r2SCAN run on BaSrBe4N4 (P4/m, No. 83) finished: theoretical band gap = 1.00 eV
PBEsol run on LiPdTl2 (Fm-3m) finished: logarithmic mean energy of the phonons that couple = 6.6 meV, London penetration depth without defects = 34 nm, product of λ and the phonons' mean square energy = 72 meV²